Compound & Space group & Theory & Surface energy [J/m²] \\
\hline
NbSe$_{2}$I$_{2}$(1 1 -2) slab & C2/m & r²SCAN+rVV10 & 0.22 \\